First-principles data

DFT-r2SCAN run on Hf2GeSiSe2 (P4/nmm) finished: shear modulus = 76 GPa, Young's modulus = 186 GPa
r²SCAN+rVV10 run on MoVKO6 (P21) finished: shear modulus = 28 GPa, Young's modulus = 71 GPa
DFT-r2SCAN run on Ga5Ni2 (R-3m), spin polarisation off finished: shear modulus = 41 GPa, Young's modulus = 107 GPa
DFT-r2SCAN run on Nd2CuO4 (neodymium cuprate) (Cmce) finished: shear modulus = 65 GPa, Young's modulus = 169 GPa
r²SCAN+rVV10 run on AlMn3RbO8 (R-3m) finished: shear modulus = 37 GPa, Young's modulus = 94 GPa
DFT-PBE run on SnAlTa6 (Pm-3) finished: shear modulus = 27 GPa, Young's modulus = 76 GPa
DFT-r2SCAN run on Ti3VAlSiC2 (P3m1) finished: shear modulus = 130 GPa, Young's modulus = 312 GPa
DFT-r2SCAN run on TiMo2C2 (Pbcn) finished: shear modulus = 151 GPa, Young's modulus = 380 GPa
r²SCAN+rVV10 run on AgAuTe (Pc) finished: shear modulus = 12.6 GPa, Young's modulus = 33.7 GPa
DFT-r2SCAN run on Li2SnN2 (P-3m1) finished: shear modulus = 98.1 GPa, Young's modulus = 234 GPa
DFT-r2SCAN run on Re4UB4 (P42/nmc) finished: shear modulus = 71 GPa, Young's modulus = 198 GPa
r²SCAN+rVV10 run on TlNaS (R-3m) finished: shear modulus = 12 GPa, Young's modulus = 31 GPa
DFT-PBE run on PrSiB3 (Cmmm) finished: shear modulus = 94.8 GPa, Young's modulus = 232 GPa
DFT-r2SCAN run on NaZn4Sb3 (P-6m2) finished: shear modulus = 13 GPa, Young's modulus = 34 GPa
DFT-r2SCAN run on α-LiNH2 (I-4) finished: shear modulus = 16.4 GPa, Young's modulus = 41 GPa
DFT-PBE run on D019 Mg3Y finished: shear modulus = 19 GPa, Young's modulus = 49 GPa
DFT-r2SCAN run on La2Li3N3 (R-3m) finished: shear modulus = 67.2 GPa, Young's modulus = 167 GPa
DFT-r2SCAN run on AlNbB (Cmcm) finished: shear modulus = 132 GPa, Young's modulus = 322 GPa
DFT-r2SCAN run on Cu2ZnAl2 (P-3m1) finished: shear modulus = 74 GPa, Young's modulus = 184 GPa
DFT-r2SCAN run on CrN (chromium nitride) (P63/mmc) finished: shear modulus = 199 GPa, Young's modulus = 478 GPa; vs experiment: CrN (B1-NaCl, Fm-3m): Young's modulus = 400 GPa
DFT-r2SCAN run on IrThGe3 (I4mm) finished: shear modulus = 39 GPa, Young's modulus = 105 GPa
DFT-r2SCAN run on HgBaO2 (P63/mmc) finished: shear modulus = 11 GPa, Young's modulus = 32 GPa
r²SCAN+rVV10 run on MgHg3Se4 (I-42m) finished: shear modulus = 13 GPa, Young's modulus = 37 GPa
DFT-r2SCAN run on Os4EuSi4 (I4/mmm) finished: shear modulus = 104 GPa, Young's modulus = 266 GPa